Relaxed structures from a DFT study of an NbOI2-type monolayer of TiOI2

They can include metastable forms, forms that only their symmetry keeps from distorting, and reference structures, such as a clean host or a free molecule. Many lattices were held, and may come from another functional.

A free-standing sheet (4 I, 2 O and 2 Ti atoms), relaxed in r2SCAN+rVV10 with the lattice free:
8
Lattice="3.8097 0 0 0 7.8115 0 0 0 18" pbc="T T F"
I 3.798 0 7.006
I 3.799 3.906 7.005
Ti 0.211 1.953 9
O 1.917 1.953 9
Ti 0.211 5.859 9
O 1.917 5.859 9
I 3.798 0 10.994
I 3.799 3.906 10.995

A free-standing sheet (4 I, 2 O and 2 Ti atoms), relaxed in r2SCAN+rVV10:
8
Lattice="3.8097 0 0 0 7.8115 0 0 0 18" pbc="T T F"
I 0.05 0 6.998
I 0.05 3.906 6.998
Ti 0.05 1.953 9
O 1.955 1.953 9
Ti 0.05 5.859 9
O 1.955 5.859 9
I 0.05 0 11.002
I 0.05 3.906 11.002

A free-standing sheet (4 I, 2 O and 2 Ti atoms), relaxed in r2SCAN+rVV10:
8
Lattice="3.8097 0 0 0 7.8115 0 0 0 18" pbc="T T F"
I 3.798 0 7.01
I 3.798 3.906 7.01
Ti 0.211 1.952 9.005
O 1.917 1.953 9.005
Ti 0.211 5.858 9.004
O 1.917 5.859 9.005
I 3.799 0 11
I 3.798 3.906 10.999

A free-standing sheet (4 I, 2 O and 2 Ti atoms), relaxed in r2SCAN+rVV10:
8
Lattice="3.8097 0 0 0 7.8115 0 0 0 18" pbc="T T F"
I 0.05 0 7.004
I 0.05 3.906 7.004
O 1.939 1.953 9
Ti 3.645 1.953 9
Ti 0.264 5.859 9
O 1.97 5.859 9
I 0.05 0 10.996
I 0.05 3.906 10.996

A free-standing sheet (4 I, 2 O and 2 Ti atoms), relaxed in r2SCAN+rVV10 with the lattice free:
8
Lattice="3.7177 0 0 0 7.8359 0 0 0 18" pbc="T T F"
I 0.049 0 6.996
I 0.049 3.918 6.996
Ti 0.049 1.959 9
O 1.908 1.959 9
Ti 0.049 5.877 9
O 1.908 5.877 9
I 0.049 0 11.004
I 0.049 3.918 11.004

A free-standing sheet (4 I, 2 O and 2 Ti atoms), relaxed in r2SCAN+rVV10 with the lattice free:
8
Lattice="3.8089 0 0 0 7.8086 0 0 0 18" pbc="T T F"
I 0.05 0 7.003
I 0.05 3.904 7.003
O 1.939 1.952 9
Ti 3.645 1.952 9
Ti 0.264 5.856 9
O 1.97 5.856 9
I 0.05 0 10.997
I 0.05 3.904 10.997

A free-standing sheet (4 I, 2 O and 2 Ti atoms), relaxed in r2SCAN+rVV10 while held at one point of the path of reversal:
8
Lattice="3.8097 0 0 0 7.8115 0 0 0 18" pbc="T T F"
I 0.05 0 7.008
I 0.05 3.905 7.009
O 1.94 1.952 9.005
Ti 3.646 1.951 9.006
Ti 0.264 5.858 9.004
O 1.97 5.859 9.004
I 0.051 0.001 11.001
I 0.05 3.907 11.001

A free-standing sheet (8 I, 4 O and 4 Ti atoms), relaxed in r2SCAN+rVV10:
16
Lattice="3.8097 0 0 0 15.623 0 0 0 18" pbc="T T F"
I 3.798 0 7.006
I 3.798 3.906 7.006
I 3.798 7.812 7.006
I 3.798 11.717 7.006
Ti 0.211 1.953 9
O 1.918 1.953 9
Ti 0.211 5.859 9
O 1.918 5.859 9
Ti 0.211 9.764 9
O 1.918 9.764 9
Ti 0.211 13.67 9
O 1.918 13.67 9
I 3.798 0 10.994
I 3.798 3.906 10.994
I 3.798 7.812 10.994
I 3.798 11.717 10.994

A free-standing sheet (4 I, 2 O and 2 Ti atoms), relaxed in r2SCAN with the lattice free:
8
Lattice="3.8367 0 0 0 7.8676 0 0 0 18" pbc="T T F"
I 3.823 0 7.011
I 3.823 3.934 7.011
Ti 0.225 1.967 9
O 1.922 1.967 9
Ti 0.225 5.901 9
O 1.922 5.901 9
I 3.823 0 10.989
I 3.823 3.934 10.989

A free-standing sheet (4 I, 2 O and 2 Ti atoms), relaxed in r2SCAN:
8
Lattice="3.8367 0 0 0 7.8676 0 0 0 18" pbc="T T F"
I 0.05 0 7.003
I 0.05 3.934 7.003
Ti 0.05 1.967 9
O 1.969 1.967 9
Ti 0.05 5.901 9
O 1.969 5.901 9
I 0.05 0 10.997
I 0.05 3.934 10.997

A free-standing sheet (4 I, 2 O and 2 Ti atoms), relaxed in r2SCAN:
8
Lattice="3.8367 0 0 0 7.8676 0 0 0 18" pbc="T T F"
I 3.823 0 7.016
I 3.823 3.934 7.016
Ti 0.225 1.966 9.005
O 1.922 1.967 9.005
Ti 0.225 5.9 9.004
O 1.922 5.901 9.004
I 3.823 0 10.994
I 3.823 3.934 10.994

A free-standing sheet (4 I, 2 O and 2 Ti atoms), relaxed in r2SCAN:
8
Lattice="3.8367 0 0 0 7.8676 0 0 0 18" pbc="T T F"
I 0.05 0 7.009
I 0.05 3.934 7.009
O 1.959 1.967 9
Ti 3.657 1.967 9
Ti 0.281 5.901 9
O 1.978 5.901 9
I 0.05 0 10.991
I 0.05 3.934 10.991

A free-standing sheet (4 I, 2 O and 2 Ti atoms), relaxed in r2SCAN with the lattice free:
8
Lattice="3.724 0 0 0 7.8986 0 0 0 18" pbc="T T F"
I 0.049 0 7.001
I 0.049 3.949 7.001
Ti 0.049 1.975 9
O 1.911 1.975 9
Ti 0.049 5.924 9
O 1.911 5.924 9
I 0.049 0 10.999
I 0.049 3.949 10.999

A free-standing sheet (4 I, 2 O and 2 Ti atoms), relaxed in r2SCAN with the lattice free:
8
Lattice="3.8353 0 0 0 7.8644 0 0 0 18" pbc="T T F"
I 0.05 0 7.009
I 0.05 3.932 7.009
O 1.959 1.966 9
Ti 3.656 1.966 9
Ti 0.28 5.898 9
O 1.978 5.898 9
I 0.05 0 10.991
I 0.05 3.932 10.991

A free-standing sheet (4 I, 2 O and 2 Ti atoms), relaxed in r2SCAN while held at one point of the path of reversal:
8
Lattice="3.8367 0 0 0 7.8676 0 0 0 18" pbc="T T F"
I 0.05 0 7.014
I 0.05 3.933 7.014
O 1.96 1.966 9.006
Ti 3.657 1.966 9.006
Ti 0.281 5.9 9.004
O 1.978 5.901 9.004
I 0.051 0.001 10.996
I 0.05 3.935 10.996

A free-standing sheet (8 I, 4 O and 4 Ti atoms), relaxed in r2SCAN:
16
Lattice="3.8367 0 0 0 15.7352 0 0 0 18" pbc="T T F"
I 0.053 0 7.011
I 0.05 3.934 7.01
I 0.048 7.868 7.011
I 0.05 11.801 7.01
O 1.955 1.965 9
Ti 3.653 1.967 9
Ti 0.284 5.9 9
O 1.983 5.903 9
Ti 0.284 9.835 9
O 1.983 9.833 9
O 1.955 13.77 9
Ti 3.653 13.768 9
I 0.053 0 10.989
I 0.05 3.934 10.99
I 0.048 7.868 10.989
I 0.05 11.801 10.99

A free-standing sheet (8 I, 4 O and 4 Ti atoms), relaxed in r2SCAN:
16
Lattice="3.8367 0 0 0 15.7352 0 0 0 18" pbc="T T F"
I 3.823 0 7.011
I 3.823 3.934 7.011
I 3.823 7.868 7.011
I 3.823 11.801 7.011
Ti 0.225 1.967 9
O 1.923 1.967 9
Ti 0.225 5.901 9
O 1.923 5.901 9
Ti 0.225 9.835 9
O 1.923 9.835 9
Ti 0.225 13.768 9
O 1.923 13.768 9
I 3.823 0 10.989
I 3.823 3.934 10.989
I 3.823 7.868 10.989
I 3.823 11.801 10.989

A free-standing sheet (4 I, 2 O and 2 Ti atoms), relaxed in PBEsol with the lattice free:
8
Lattice="3.7697 0 0 0 7.7398 0 0 0 18" pbc="T T F"
I 3.765 0 7.014
I 3.765 3.87 7.014
Ti 0.183 1.935 9
O 1.91 1.935 9
Ti 0.183 5.805 9
O 1.91 5.805 9
I 3.765 0 10.986
I 3.765 3.87 10.986

A free-standing sheet (4 I, 2 O and 2 Ti atoms), relaxed in PBEsol:
8
Lattice="3.7697 0 0 0 7.7398 0 0 0 18" pbc="T T F"
I 0.05 0 7.006
I 0.05 3.87 7.006
Ti 0.05 1.935 9
O 1.934 1.935 9
Ti 0.05 5.805 9
O 1.934 5.805 9
I 0.05 0 10.994
I 0.05 3.87 10.994

A free-standing sheet (4 I, 2 O and 2 Ti atoms), relaxed in PBEsol:
8
Lattice="3.7697 0 0 0 7.7398 0 0 0 18" pbc="T T F"
I 3.764 0.001 7.019
I 3.765 3.872 7.019
Ti 0.183 1.933 9.005
O 1.909 1.936 9.004
Ti 0.184 5.802 9.004
O 1.91 5.805 9.005
I 3.765 0.001 10.991
I 3.765 3.87 10.991

A free-standing sheet (4 I, 2 O and 2 Ti atoms), relaxed in PBEsol:
8
Lattice="3.7697 0 0 0 7.7398 0 0 0 18" pbc="T T F"
I 0.05 0 7.012
I 0.05 3.87 7.012
O 1.915 1.935 9
Ti 3.643 1.935 9
Ti 0.226 5.805 9
O 1.954 5.805 9
I 0.05 0 10.988
I 0.05 3.87 10.988

A free-standing sheet (4 I, 2 O and 2 Ti atoms), relaxed in PBEsol with the lattice free:
8
Lattice="3.7033 0 0 0 7.7512 0 0 0 18" pbc="T T F"
I 0.049 0 7.003
I 0.049 3.876 7.003
Ti 0.049 1.938 9
O 1.9 1.938 9
Ti 0.049 5.813 9
O 1.9 5.813 9
I 0.049 0 10.997
I 0.049 3.876 10.997

A free-standing sheet (4 I, 2 O and 2 Ti atoms), relaxed in PBEsol with the lattice free:
8
Lattice="3.7633 0 0 0 7.7374 0 0 0 18" pbc="T T F"
I 0.05 0 7.011
I 0.05 3.869 7.011
O 1.913 1.934 9
Ti 3.644 1.934 9
Ti 0.218 5.803 9
O 1.95 5.803 9
I 0.05 0 10.989
I 0.05 3.869 10.989

A free-standing sheet (4 I, 2 O and 2 Ti atoms), relaxed in PBEsol while held at one point of the path of reversal:
8
Lattice="3.7697 0 0 0 7.7398 0 0 0 18" pbc="T T F"
I 0.049 0.002 7.017
I 0.05 3.87 7.018
O 1.916 1.934 9.005
Ti 3.643 1.932 9.006
Ti 0.226 5.803 9.003
O 1.954 5.806 9.003
I 0.049 0.001 10.994
I 0.049 3.872 10.992

A free-standing sheet (8 I, 4 O and 4 Ti atoms), relaxed in PBEsol:
16
Lattice="3.7697 0 0 0 15.4797 0 0 0 18" pbc="T T F"
I 0.056 0 7.013
I 0.05 3.87 7.013
I 0.043 7.74 7.013
I 0.05 11.61 7.013
O 1.912 1.931 9
Ti 3.64 1.934 9
Ti 0.229 5.806 9
O 1.957 5.808 9
Ti 0.229 9.674 9
O 1.957 9.671 9
O 1.912 13.548 9
Ti 3.64 13.545 9
I 0.056 0 10.987
I 0.05 3.87 10.987
I 0.043 7.74 10.987
I 0.05 11.61 10.987

A free-standing sheet (8 I, 4 O and 4 Ti atoms), relaxed in PBEsol:
16
Lattice="3.7697 0 0 0 15.4797 0 0 0 18" pbc="T T F"
I 3.765 0 7.014
I 3.765 3.87 7.014
I 3.765 7.74 7.014
I 3.765 11.61 7.014
Ti 0.183 1.935 9
O 1.91 1.935 9
Ti 0.183 5.805 9
O 1.91 5.805 9
Ti 0.183 9.675 9
O 1.91 9.675 9
Ti 0.183 13.545 9
O 1.91 13.545 9
I 3.765 0 10.986
I 3.765 3.87 10.986
I 3.765 7.74 10.986
I 3.765 11.61 10.986

A free-standing sheet (4 I, 2 O and 2 Ti atoms), relaxed in LDA with the lattice free:
8
Lattice="3.6891 0 0 0 7.64 0 0 0 18" pbc="T T F"
I 0.024 0 7.016
I 0.024 3.82 7.016
Ti 0.105 1.91 9
O 1.886 1.91 9
Ti 0.105 5.73 9
O 1.886 5.73 9
I 0.024 0 10.984
I 0.024 3.82 10.984

A free-standing sheet (4 I, 2 O and 2 Ti atoms), relaxed in LDA:
8
Lattice="3.6891 0 0 0 7.64 0 0 0 18" pbc="T T F"
I 0.049 0 7.015
I 0.049 3.82 7.015
Ti 0.049 1.91 9
O 1.893 1.91 9
Ti 0.049 5.73 9
O 1.893 5.73 9
I 0.049 0 10.985
I 0.049 3.82 10.985

A free-standing sheet (4 I, 2 O and 2 Ti atoms), relaxed in LDA:
8
Lattice="3.6891 0 0 0 7.64 0 0 0 18" pbc="T T F"
I 0.024 0.008 7.02
I 0.025 3.829 7.021
Ti 0.104 1.886 9.004
O 1.886 1.918 9.005
Ti 0.104 5.706 9.006
O 1.886 5.739 9.005
I 0.024 0.008 10.989
I 0.025 3.828 10.989

A free-standing sheet (4 I, 2 O and 2 Ti atoms), relaxed in LDA:
8
Lattice="3.6891 0 0 0 7.64 0 0 0 18" pbc="T T F"
I 0.049 0 7.016
I 0.049 3.82 7.016
O 1.882 1.91 9
Ti 3.669 1.91 9
Ti 0.117 5.73 9
O 1.904 5.73 9
I 0.049 0 10.984
I 0.049 3.82 10.984

A free-standing sheet (4 I, 2 O and 2 Ti atoms), relaxed in LDA with the lattice free:
8
Lattice="3.6785 0 0 0 7.645 0 0 0 18" pbc="T T F"
I 0.048 0 7.015
I 0.048 3.823 7.015
Ti 0.048 1.911 9
O 1.888 1.911 9
Ti 0.048 5.734 9
O 1.888 5.734 9
I 0.048 0 10.985
I 0.048 3.823 10.985

A free-standing sheet (4 I, 2 O and 2 Ti atoms), relaxed in LDA with the lattice free:
8
Lattice="3.6842 0 0 0 7.6432 0 0 0 18" pbc="T T F"
I 0.048 0 7.016
I 0.048 3.822 7.015
O 1.881 1.911 9
Ti 3.677 1.911 9
Ti 0.104 5.732 9
O 1.9 5.732 9
I 0.048 0 10.984
I 0.048 3.822 10.985

A free-standing sheet (4 I, 2 O and 2 Ti atoms), relaxed in LDA while held at one point of the path of reversal:
8
Lattice="3.6891 0 0 0 7.64 0 0 0 18" pbc="T T F"
I 0.049 0.006 7.019
I 0.048 3.826 7.019
Ti 0.051 1.891 9.005
O 1.893 1.917 9.005
Ti 0.047 5.711 9.005
O 1.892 5.736 9.005
I 0.049 0.006 10.99
I 0.049 3.827 10.991

A free-standing sheet (8 I, 4 O and 4 Ti atoms), relaxed in LDA:
16
Lattice="3.6891 0 0 0 15.2799 0 0 0 18" pbc="T T F"
I 0.05 0 7.015
I 0.049 3.82 7.015
I 0.047 7.64 7.015
I 0.049 11.46 7.015
O 1.881 1.91 9
Ti 3.666 1.91 9
Ti 0.12 5.73 9
O 1.905 5.73 9
Ti 0.12 9.55 9
O 1.905 9.55 9
O 1.881 13.37 9
Ti 3.666 13.37 9
I 0.05 0 10.985
I 0.049 3.82 10.985
I 0.047 7.64 10.985
I 0.049 11.46 10.985

A free-standing sheet (8 I, 4 O and 4 Ti atoms), relaxed in LDA:
16
Lattice="3.6891 0 0 0 15.2799 0 0 0 18" pbc="T T F"
I 0.025 0 7.015
I 0.025 3.82 7.015
I 0.025 7.64 7.015
I 0.025 11.46 7.015
Ti 0.103 1.91 9
O 1.886 1.91 9
Ti 0.103 5.73 9
O 1.886 5.73 9
O 1.886 9.55 9
Ti 0.103 9.55 9
Ti 0.103 13.37 9
O 1.886 13.37 9
I 0.025 0 10.985
I 0.025 3.82 10.985
I 0.025 7.64 10.985
I 0.025 11.46 10.985

A free-standing sheet (8 I, 4 O and 4 Ti atoms), loosely relaxed in r2SCAN+rVV10:
16
Lattice="3.8097 0 0 0 15.623 0 0 0 18" pbc="T T F"
I 0.051 0.018 7.006
I 0.051 3.924 7.006
I 0.045 7.829 7.004
I 0.046 11.735 7.004
O 1.931 1.971 9
Ti 3.637 1.973 9
O 1.934 5.874 9
Ti 3.64 5.879 9
Ti 0.261 9.784 8.999
O 1.967 9.782 8.999
O 1.934 13.69 9
Ti 3.641 13.689 9
I 0.051 0.018 10.994
I 0.05 3.924 10.994
I 0.045 7.83 10.995
I 0.045 11.735 10.995
